Calculated properties

Compound & Symmetry & Method & ΔE_f [eV atom⁻¹] \\
\hline
orthorhombic Hf4BN & Cmmm & r2SCAN meta-GGA & -0.9 \\